Computed values

According to DFT-r2SCAN, Mg2Ca7SrBa2 (space group I4mm, no. 107) has a density of states within about 0.4 eV of the Fermi energy of 1.111 states/eV per atom. At the DFT (LDA) level, BiGaS2 (space group P2/c, no. 13) shows a density of states within about 0.4 eV of the Fermi energy of 0.122 states/eV per atom. At the DFT (LDA) level, W2Ta2S7Se (space group P3m1, no. 156) shows a density of states within about 0.4 eV of the Fermi energy of 0.341 states/eV per atom. At the DFT-HSE06 level, ZnRh3Ca2 (space group R-3m, no. 166) shows a density of states within about 0.4 eV of the Fermi energy of 0.430 states/eV per atom and a maximum phonon frequency at Γ (simulation cell) of 253.7 1/cm. At the DFT-r2SCAN level, CrVNb4C2N4 (space group Cm, no. 8) (+1.5% biaxial strain parallel to (100)) shows a density of states within about 0.4 eV of the Fermi energy of 0.379 states/eV per atom, a ΔE vs. the undeformed cell of 9.663 meV/atom and a mean in-plane stress σ_∥ (positive = tensile) of 9.943 GPa. According to DFT-HSE06, BiIn4N3 (space group P-43m, no. 215) has a density of states within about 0.4 eV of the Fermi energy of 0.315 states/eV per atom. At the DFT-PBEsol level, Co6Ti4ScLu (space group I4/mmm, no. 139) shows a density of states within about 0.4 eV of the Fermi energy of 0.939 states/eV per atom, a spin polarisation in the vicinity of the Fermi level of -1.53 %, a VRH shear modulus G of 51.76 GPa, an aggregate Young's modulus Y (VRH) of 139.5 GPa, a maximum local spin moment of 0.229 μB and a ΔH_mix relative to ScTi2Co3 (P4/mmm) and LuTi2Co3 (P4/mmm) of 1.634 meV/atom. According to r2SCAN+D3(BJ), HfAuAl (space group Amm2) has a density of states within about 0.4 eV of the Fermi energy of 0.474 states/eV per atom. According to DFT-PBEsol, Ir2Ti6TaHf3 (space group R3m, no. 160) has a density of states within about 0.4 eV of the Fermi energy of 1.097 states/eV per atom, a VRH shear modulus G of 63.54 GPa, an aggregate Young's modulus Y (VRH) of 168.4 GPa, a maximum phonon frequency at Γ (simulation cell) of 377.6 1/cm, a ΔH_mix relative to Ta2Ti3Ir (R-3m) and Hf2Ti3Ir (R-3m) of 1.154 meV/atom and a ν_H of 0.325. According to DFT-HSE06, Hf2ZnIn (space group P4/mmm) has a density of states within about 0.4 eV of the Fermi energy of 0.651 states/eV per atom and a maximum phonon frequency at Γ (simulation cell) of 175.6 1/cm. At the DFT-r2SCAN level, Al3ZnZr2 (space group P63/mmc, no. 194) shows a density of states within about 0.4 eV of the Fermi energy of 0.515 states/eV per atom. At the DFT-HSE06 level, InZnLu2 (space group P4/mmm, no. 123) shows a density of states within about 0.4 eV of the Fermi energy of 0.472 states/eV per atom and a maximum phonon frequency at Γ (simulation cell) of 156.0 1/cm. At the r2SCAN-L level, WNbO4 (space group P-421m, no. 113) shows a density of states within about 0.4 eV of the Fermi energy of 0.357 states/eV per atom. According to r2SCAN+rVV10, Co4La2Sb3As (space group Amm2, no. 38) has a density of states within about 0.4 eV of the Fermi energy of 0.460 states/eV per atom, a spin polarisation in the vicinity of the Fermi level of -15.29 %, a maximum local spin moment of 1.058 μB and a ΔH_mix relative to LaCo2As2 (I4/mmm) and LaCo2Sb2 (I4/mmm) of 6.048 meV/atom. According to DFT (LDA), In2Al4N3As3 (space group P3m1) has a density of states within about 0.4 eV of the Fermi energy of 0.079 states/eV per atom. According to r2SCAN+SOC, Al4Lu3Y (space group Im-3m, no. 229) has a density of states within about 0.4 eV of the Fermi energy of 0.403 states/eV per atom and a ΔH_mix relative to YAl (Pm-3m) and LuAl (Pm-3m) of 7.604 meV/atom. According to DFT-HSE06, NbPd2 (space group Fmmm) has a density of states within about 0.4 eV of the Fermi energy of 0.412 states/eV per atom. According to DFT-HSE06, TiWCoCu (space group Pmmm) has a density of states within about 0.4 eV of the Fermi energy of 0.611 states/eV per atom and a maximum phonon frequency at Γ (simulation cell) of 345.7 1/cm. At the DFT (LDA) level, Rb2KPdCl4F2 (space group C2/m) shows a density of states within about 0.4 eV of the Fermi energy of 0.319 states/eV per atom. According to r2SCAN+rVV10, Zr6Cr3Ir2Au (space group Cmmm) has a density of states within about 0.4 eV of the Fermi energy of 0.683 states/eV per atom, a spin polarisation in the vicinity of the Fermi level of -39.42 % and a maximum local spin moment of 2.607 μB. According to DFT-HSE06, Zr8Pt2CuNi (space group I4/mmm) has a density of states within about 0.4 eV of the Fermi energy of 0.537 states/eV per atom and a ΔH_mix relative to Zr4PtCu (P4/mmm) and Zr4PtNi (P4/mmm) of 8.253 meV/atom. According to rev-vdW-DF2, Ru4Ca2Sr2SiGe3 (space group I4mm, no. 107) has a density of states within about 0.4 eV of the Fermi energy of 0.442 states/eV per atom. At the DFT-HSE06 level, W2Mg3N6 (space group I4/mmm, no. 139) shows a density of states within about 0.4 eV of the Fermi energy of 0.050 states/eV per atom. According to DFT-PBEsol, Ir3RuSr8 (space group Pm-3m, no. 221) (under uniaxial strain of +2% in the [111] direction, other dimensions fixed) (remark: doubtful: the average over energy may be far from the value at the Fermi level itself, and can even change the other way) has a density of states within about 0.4 eV of the Fermi energy of 0.744 states/eV per atom.